DFT results

ordered Sn0.25Ge0.25Si0.5O2 [No. 65], -0.8% biaxial strain in the (001) plane by optB88-vdW => hole effective mass mh* harmonically averaged over directions 1.423 m_0